[RPBE on r2SCAN geometries] moly disilicide (MoSi2) (I4/mmm), interstitial Re diffusion (remark: not checked against measurements; may not be converged with the cell's size): solution energy at the highest saddle (against bulk Re) = 8.41 eV
[RPBE on r2SCAN geometries] elemental tantalum (Ta) (P42/mnm), interstitial Fe diffusion (remark: not checked against measurements): solution energy at the highest saddle (against bulk Fe) = 2.64 eV
[PBEsol on r2SCAN geometries] zirconium boride (ZrB2) (P6/mmm), interstitial Na diffusion (remark: not checked against measurements; may not be converged with the cell's size): solution energy at the highest saddle (against bulk Na) = 12.31 eV
[r²SCAN] TaN (P-62m), Al migration by the interstitial mechanism (remark: not checked against measurements; may not be converged with the cell's size; a lower path may be missing): solution energy at the highest saddle (against bulk Al) = 10.16 eV